Simulation summary

r²SCAN ΔSCF on r²SCAN+rVV10 geometries predicts that a Hf atom (in C9H24HfN3; bonded to 3 N, and to 2 N of the surface) of the adsorbed product of the step N-H* + Hf(NEtMe)4 → N-Hf(NEtMe)3* + HNEtMe on α-cristobalite SiO2(101) surface with 4.9 NH2 groups per nm² (adsorbed at a surface density of 0.61 × 10¹⁴ per cm²) (remark: its lab check passed, but had no case like this; one of several forms of this termination; the surface is metastable, as it has a lower form; its calibration, in a metal, may not carry over; the product may have lower forms; less sure for a transition metal in a compound) has a core-level Hf 4f7/2 binding energy (from the vacuum level of the adsorbate-free surface, calibrated to one measured line) of 19.62 eV.
harmonic transition-state theory on optB88-vdW//rev-vdW-DF2 gives the reaction WOCl4* → WOCl3* + Cl* on Si-terminated tetragonal WSi2(112) (remark: the same calculation in rev-vdW-DF2 missed its lab check on barriers; the barrier may be too low, as DFT didn't follow the whole path; the saddle is mainly another motion than the bond's breaking) a log10 of the forward rate constant in s⁻¹ (200 °C) of 8.8, a log10 of the forward rate constant in s⁻¹ (300 °C) of 9.4, a log10 of the forward rate constant in s⁻¹ (400 °C) of 9.9 and a log10 of the reaction probability per collision from the gas (300 °C) of 0.0.
ωB97M-V/C-PCM//B3LYP-D4 predicts that HO2⁻-driven oxidation in aqueous medium of the Ge–Si bond in a cluster mimicking SiGe beneath a native oxide film (Ge(OSiH3)(SiH3)2-SiH3) (3 more waters included explicitly, 1 mol dm⁻³ etchant, oxidation proceeds stepwise) (remark: this method missed its lab check; no saddle was found, so a constrained structure stands in for it) has a Gibbs energy of the first transition state relative to the separated reactants (Ge-O forms, 25 °C) of 22.7 kJ/mol.
optB88-vdW//r²SCAN+rVV10 gives the reaction Hf(OtBu)4 → Hf(OtBu)3* + OtBu* (Hf(OtBu)4 = tetrakis(tert-butoxo)hafnium) at a full inhibitor layer of aniline (bound by aniline → C6H6N* + ½ H2; 1.9 per nm²), less one molecule per cell, on clean Ru(0001) (supercell area of 1.57 nm²) (remark: not checked against measurements) a transition-state energy (relative to the separated reactants) of -0.91 eV, an activation barrier (from the adsorbed state) of 0.60 eV, a shift of the transition-state energy by the inhibitor (inhibited less uninhibited surface, each at its best site) of 1.02 eV and a reaction energy (from the separated reactants to the adsorbed products) of -1.55 eV.
HSE06 hybrid DFT predicts that Au on Si's site in 4H-SiC (space group P63mc) (on the hexagonal site of Si, net spin 2 μB at charge -1 and 1 μB at charge -2) has a transition level above valence band (-1/-2) of 2.13 eV and a transition level below conduction band (-1/-2) of 1.01 eV.
r²SCAN + T-matrix and Boltzmann transport gives Si-site Pb (Pb_Si) in zincblende GeSi (ordered structure, neutral charge state) (remark: this method missed its lab check; the real, disordered material conducts heat much less well) a threshold defect concentration (lowering the lattice thermal conductivity at 300 K by 10%) of 5.3e+17 cm⁻³ and a threshold defect concentration (lowering the lattice thermal conductivity at 300 K by 50%) of 2.7e+19 cm⁻³.
r²SCAN+rVV10//rev-vdW-DF2 predicts that Ta(N(CH3)2)4(NH2) adsorbed on N-terminated ε-TaN(10-11) (remark: the same calculation in rev-vdW-DF2 missed its lab check; some starts fell apart, so it may be short-lived) has a formation energy (against Ta(s), CH4(g), NH3(g) and H2(g)) of 3.02 eV.
HSE06 hybrid DFT gives a self-trapped hole center in the peroxide configuration (q = +2) in amorphous In-Ga-Zn oxide (5:1:3 cation ratio) (on atoms at most a few Å from an O site at the VB maximum, starting bond distances to Zn/In/In = 2.00/2.09/2.14 Å) (remark: a learned potential made the glass; not checked against measurements, and a related check on crystals missed; a single hole may be bound too weakly; one site in one model) an effective correlation energy U of -0.66 eV.
LAK on r²SCAN geometries predicts that an In atom (bonded to 6 O; 3.08 Å from the defect) at an O vacancy holding two H (charge 0; as two H on metals; the missing O was bonded to 1 In and 3 Zn; nearest metals Zn at 1.8 Å, In at 2.1 Å, Zn at 2.1 Å, Zn at 2.6 Å and Zn at 3.5 Å) in amorphous In-Ga-Zn oxide (In:Ga:Zn = 1:1:2) (remark: such values missed their lab check, which had only other elements; a learned potential made the glass) has a quadrupole coupling C_Q of ¹¹⁵In of -105 MHz.
HSE06 at r²SCAN's lattice gives O-site P (P_O) in α-aluminum(III) oxide (space group R-3c, #167) (charge -1, C2 symmetry, atom: the defect's P, with 4 Al as neighbours) a single-atom (Einstein) wavenumber (stiffest axis, with all other atoms held) of 638 cm-1.
PBE0-D3(BJ)//ωB97X-D3(BJ) gives gaseous C2F5I (name: pentafluoroiodoethane) (remark: not checked against measurements) an adiabatic electron affinity of 1.47 eV and an anion vertical detachment energy of 2.90 eV.
r²SCAN with semicore states gives an O atom (bonded to 1 Ga and 3 Zn at 1.95 to 2.07 Å) in amorphous 3:1:2 indium-gallium-zinc oxide (sample 7, generated by quenching, no defect introduced) (remark: such values missed their lab check; a learned potential made the glass) a quadrupole coupling C_Q of ¹⁷O of -3.15 MHz.
RPBE-D3//r²SCAN+rVV10 gives HfI4 adsorbed on amorphous Si3N4 with 4.3 NH2 and 4.3 NH per nm² (undissociated, 0.86 molecules/nm²) (remark: not checked against measurements; one small patch, and a learned potential made the glass; the surface is metastable, as it has a lower form; at best metastable, as a reacted form is lower in r2SCAN+rVV10) an adsorption energy (negative if bound) of -1.82 eV.
r2SCAN meta-GGA predicts that Cd-site Zn (Zn_Cd) in zincblende cadmium monosulfide (space group F-43m, #216) has a Bader charge of the Zn atom (defect charge 0) of 0.98 e.
HSE06 on r²SCAN geometries predicts that a Zn atom (bonded to 4 O; 3.08 Å from the defect) at an O vacancy (charge 0; the missing O was bonded to 1 In and 3 Zn; nearest metals Zn at 1.4 Å, Zn at 1.8 Å, In at 2.0 Å, Zn at 2.5 Å and Zn at 3.1 Å) in amorphous InZnO_x (In/Zn = 1/3) (remark: such values missed their lab check; a learned potential made the glass; the structure isn't a minimum in HSE06) has a quadrupole coupling C_Q of ⁶⁷Zn of 14.3 MHz.
r2SCAN meta-GGA predicts that the polar Pca2₁ phase of Hf0.5Zr0.5O2 with 6.25 cat.% La and 6.25 cat.% P (σ = 0, Hf14Zr14La2P2O64 SQS (one configuration), monodomain, direction 1 = longest axis, direction 3 = +P defined from the fluorite structure) (remark: not checked against measurements; the polar phase is strongly distorted; a more distorted form of the stress-free polar phase is lower) has a piezoelectric constant e31 of 1.01 C/m², a piezoelectric constant e32 of -3.33 C/m², a piezoelectric constant e15 of 0.20 C/m² and a piezoelectric constant e24 of 0.27 C/m².
LAK with a full core hole on r²SCAN geometries predicts that an O atom (neighbours Zn at 1.93 Å (which has 2 O), Zn at 2.05 Å (4 O), In at 2.14 Å (5 O), In at 2.15 Å (5 O); 3.14 Å from the defect) at an O vacancy (charge 0; the missing O was bonded to 1 In and 3 Zn; nearest metals Zn at 1.5 Å, Zn at 1.7 Å, Zn at 1.8 Å, In at 2.3 Å and Zn at 3.3 Å) in amorphous 1:1:4 indium-gallium-zinc oxide (convolved with a 1 eV broadening function, energies calibrated on the observed peak of ZnO) (remark: not checked against measurements; a learned potential made the glass) has a peak cross-section of the O K-edge absorption (1st of 3 peaks) of 0.77 Mb, a peak cross-section of the O K-edge absorption (2nd of 3 peaks) of 0.84 Mb and a peak cross-section of the O K-edge absorption (3rd of 3 peaks) of 0.43 Mb.
LAK on r²SCAN geometries gives an In atom (bonded to 5 O at 2.01 to 2.18 Å) in amorphous InGaZnO4 (defect-free, quenched sample 1) (remark: such values missed their lab check, which had only other elements; a learned potential made the glass) a quadrupole coupling C_Q of ¹¹⁵In of -186 MHz.
ωB97M-V/SMD//B3LYP-D4 gives transition state 2 for aqueous-phase rupture of the Ge–O bond by F⁻ in a Ge(OH)F2-OGe(OH)3 cluster representing GeO2 (3 further explicit waters, etchant at 1 mol/L, associative path; at this point: Ge-O forms) a Ge-O Wiberg bond order (bond to the leaving group) of 0.67, an intrinsic atomic orbital charge on the central Ge of 1.83 e, an intrinsic atomic orbital charge on the leaving O of -0.92 e and a Ge-O Wiberg bond order (forming bond) of 0.07.
r2SCAN meta-GGA gives Mg at the Σ3 (111)[1-10] symmetric tilt grain boundary in fcc Al (substituting for Al on the boundary plane, one solute atom per 0.83 nm²) (remark: this method missed its lab check) a segregation energy from a substitutional site in bulk Al (negative if bound) of 0.01 eV.
r²SCAN+rVV10 predicts that polar orthorhombic (Pca21) ZrO2 with Ti on 12.5% of the cation sites ((001) film at -2% biaxial strain, one quasi-random Zr28Ti4O64 cell) (remark: not checked against measurements) has a lattice constant a of 5.155 Å, a lattice constant b of 4.916 Å and a lattice constant c of 5.112 Å.
r²SCAN+rVV10 gives the reaction Si-O + H2 → Si-H + H-O of one molecule with one Si-O bond in amorphous HfSiO4 (at one 1.62 Å bond picked for a low transition state, with the attacked Si bonded to 4 O, and the leaving O to 1 Si and 2 Hf at angles of 98° and 155° to the bond) (remark: not checked against measurements; a learned potential made the glass; the search is unsure in glasses with a metal) an energy of the molecule beside the bond before it reacts (relative to the free gas and the empty glass) of 0.18 eV.
TASK on r²SCAN+rVV10 geometries predicts that 2H-WS2 (P63/mmc) with V on 12.5% of the W sites (2.3×10²¹ cm⁻³) (bulk layered crystal, periodic array of neutral dopants, at the undoped r2SCAN+rVV10 lattice, no spin-orbit coupling) (remark: not checked against measurements) has a mean energy of the majority-spin V d level in the conduction band (above the valence band edge) of 1.81 eV, a bottom of the majority-spin V d level in the conduction band (above the valence band edge) of 1.07 eV, a top of the majority-spin V d level in the conduction band (above the valence band edge) of 2.81 eV, a filling of the majority-spin V d level in the conduction band of 0.0 % and a share on V of the majority-spin V d level in the conduction band of 48 %.
ωB97M-V//ωB97X-D3(BJ) gives the gas-phase dissociation SiCpCl⁺ → SiCl + Cp⁺ (remark: not checked against measurements) a dissociation energy at 0 K of 3.45 eV.